Simulation summary

crystal & case & theory & solute-to-nearest-Al distance for the Cd solute [Å] & Bader charge of the Cd solute [e] & Voronoi cell volume of the Cd solute [Å³] \\
\hline
cadmium impurity at the CSL Σ9 (221)[1-10] symmetric tilt boundary in fcc aluminum & most favorable segregation site, 1 solute per 0.96 nm² & r2SCAN meta-GGA & 2.71 & -0.56 & 18.8 \\